Computed values

We ran ωB97X-D3(BJ) on the gas-phase silylation Co(acac)2 + SiHCl3 → Co(SiCl3)(acac) + Hacac, with Hacac as the enol form of acetylacetone (Hacac: acetylacetone (enol), acac: acetylacetonate) and found that its distance between the newly bonded Co and Si atoms in the first product is 2.37 Å, its MBO(Co–Si) for the new bond in the first product is 0.94, its Hirshfeld charge of Co in the first product is 0.39 e, its length of the new hydrogen–oxygen bond in the second reaction product is 1.01 Å and its Mayer bond order of the new H-O bond in the second product is 0.86.